[DFT-PBEsol] Ti₂PtNiGe₂ (R3m, No. 160), -1% uniaxial strain along [0001]: lowest optical phonon at the zone centre (negative if imaginary) = 108.6 cm⁻¹